DFT results

PET-OMat-S (machine-learned potential) predicts that ZrTi₃Si₄ (space group Pm) has an average volume per atom of 15.7 Å³ per atom.
MACE-MPA-0 (machine-learned potential) gives GeSi₂O₆ (space group C222) an average volume per atom of 14.8 Å³ per atom.
MACE-MPA-0 (machine-learned potential) predicts that Co3Ni (space group P2/m) (+1.5% uniaxial strain along [001]) has an average volume per atom of 11.0 Å³ per atom.
GFN1-xTB (tight binding) gives Sn₃GeSi (space group R3m) an average volume per atom of 29.1 Å³ per atom.